DFT results

At the r²SCAN with spin-orbit coupling level, Bi2Mg2Ra in P-3m1 shows a r²SCAN spin-splitting energy ΔE at the VBM of 0.000 meV, a Rashba spin-orbit coupling strength at the top of the valence band in r2SCAN of 0.00 eV Å, a r2SCAN spin splitting at the conduction band minimum of 0.000 meV, an αR (CBM, r2SCAN) of 0.00 eV Å and a r2SCAN VBM valley splitting of 0.000 meV.

According to r²SCAN with spin-orbit coupling, Ba2H2Te in I4/mmm has a r²SCAN spin-splitting energy ΔE at the VBM of 0.000 meV, a Rashba spin-orbit coupling strength at the top of the valence band in r2SCAN of 0.00 eV Å, a r2SCAN spin splitting at the conduction band minimum of 0.000 meV, an αR (CBM, r2SCAN) of 0.00 eV Å and a r2SCAN VBM valley splitting of 0.000 meV.

According to r²SCAN with spin-orbit coupling, HgThAs2O8 in I-4m2 has a r²SCAN spin-splitting energy ΔE at the VBM of 6 meV, a Rashba spin-orbit coupling strength at the top of the valence band in r2SCAN of 0.16 eV Å, a r2SCAN share of the spin texture along one axis near the VBM of 53 %, a r2SCAN overall share of valence-band-edge spins along a single axis of 50 % and a r2SCAN spin splitting at the conduction band minimum of 0.000 meV.

According to r²SCAN with spin-orbit coupling, hafnium dichloride (HfCl2) in R-3m has a r²SCAN spin-splitting energy ΔE at the VBM of 0.000 meV, a Rashba spin-orbit coupling strength at the top of the valence band in r2SCAN of 0.00 eV Å, a r2SCAN spin splitting at the conduction band minimum of 0.000 meV, an αR (CBM, r2SCAN) of 0.00 eV Å and a r2SCAN VBM valley splitting of 0.000 meV.

According to r²SCAN with spin-orbit coupling, SrRaNa2As2 in P4/nmm has a r²SCAN spin-splitting energy ΔE at the VBM of 0.000 meV, a Rashba spin-orbit coupling strength at the top of the valence band in r2SCAN of 0.00 eV Å, a r2SCAN spin splitting at the conduction band minimum of 0.000 meV, an αR (CBM, r2SCAN) of 0.00 eV Å and a r2SCAN VBM valley splitting of 0.000 meV.

According to r²SCAN with spin-orbit coupling, ZrLi2I6 in R-3 has a r²SCAN spin-splitting energy ΔE at the VBM of 0.000 meV, a Rashba spin-orbit coupling strength at the top of the valence band in r2SCAN of 0.00 eV Å, a r2SCAN spin splitting at the conduction band minimum of 0.000 meV, an αR (CBM, r2SCAN) of 0.00 eV Å and a r2SCAN VBM valley splitting of 0.000 meV.